Calculated properties

Within transition-state theory on optB88-vdW//r²SCAN+rVV10, the reaction O-H* + AlMe3 → O-AlMe2* + CH4 (AlMe3 = trimethylaluminium) at a full inhibitor layer of bis(dimethylamino)dimethylsilane (bound by SiMe2(NMe2)2 + H* → SiC4H12N* + C2H7N; 2.1 per nm²) on amorphous SiO$_2$ with 4.1 OH/nm² (1.45 nm² supercell, gas pressure 10 Pa) (remark: not checked against measurements; one patch of a glass that a learned potential made; the slab has a lower form; with estimated vibrations) is found to have a log10 of the net rate per site in s⁻¹, ignoring competing reactions (150 °C) of -1.4, a log10 of the net rate per site in s⁻¹, ignoring competing reactions (250 °C) of -1.1 and a log10 of the net rate per site in s⁻¹, ignoring competing reactions (350 °C) of -1.1.